DFT results

GaF3 + (CH3)2NNH2 → Ga(CH3N(CH3)NH)F2 + HF (protonolysis, gas phase) was studied in ωB97X-D3(BJ), where its Ga–F bond distance (reacting bond, first reactant) equals 1.73 Å, its BO_Mayer(Ga–F) of the reacting bond in reactant 1 equals 1.06, its Hirshfeld charge q_Ga in reactant 1 equals 0.83 e, its separation between the H and N atoms of the second reactant's reacting bond equals 1.01 Å and its Mayer bond order in reactant 2 of the H–N bond involved in the reaction equals 0.99.
the reactant complex of the gas-phase ligand exchange GaHF2 + BH3 → GaH2F + BH2F (singlet) was studied in ωB97X-D3(BJ), where its Ga–F separation for the bond that undergoes scission in the reaction equals 1.74 Å, its Ga–F Mayer BO (bond cleaved in the reaction) equals 1.04, its B–H separation for the bond that undergoes scission in the reaction equals 1.30 Å, its B–H Mayer BO (bond cleaved in the reaction) equals 0.50, its d(Ga–H) for the bond formed by the reaction equals 1.76 Å and its Ga–H Mayer BO (bond made in the reaction) equals 0.45.